Compound, System, Functional, Remark, ⁷¹Ga quadrupolar coupling constant C_Q [MHz], Asymmetry parameter of the nuclear quadrupole interaction
non-crystalline InGaZnO4, "Ga atom (bonded to 4 O; 3.95 Å from the defect) at an O vacancy holding two H (charge 0; as two H on metals; the missing O was bonded to 1 Ga and 2 Zn; nearest metals Zn at 1.5 Å, Zn at 2.7 Å, Zn at 2.8 Å, Zn at 3.5 Å and Ga at 3.5 Å)", r²SCAN, such values missed their lab check; a learned potential made the glass; the structure isn't a minimum in HSE06; includes a lasting rearrangement of the glass, -14.9, 0.76